First-principles data

At the r2SCAN+rVV10 level, a single Cu adatom on Cu(100) with Zr in a quarter of its top layer (remark: the added element's arrangement is assumed) shows a distance to the nearest Cu atom (at the easiest hop's saddle) of 2.24 Å, a height above the clean surface's outermost atom (at the easiest hop's saddle) of 1.48 Å, a Bader charge (at the easiest hop's saddle) of -0.32 e and a magnitude of its Hirshfeld spin moment (at the easiest hop's saddle) of 0.00 μB.